Calculated properties

Within r2SCAN+rVV10, the band of the Hf-O stretch of OH bonded to Hf (one mode per cell) at the reacting site after the step Hf-O-H* + Hf(NMe2)4 → Hf-O-Hf(NMe2)3* + HNMe2 (earlier: HfCl4 binds at O-H and loses Cl as HCl, then H2O replaces the grafted group's Cl with OH, releasing HCl (three times)) on α-cristobalite SiO2(101) with a single-silanol density of 4.9 nm⁻² (A_cell = 1.6 nm²) (remark: not checked against measurements; the product may have lower forms; less sure, as it couples to atoms that were held) is found to have an infrared intensity (per cell, field normal to the surface) of 0.5 km/mol.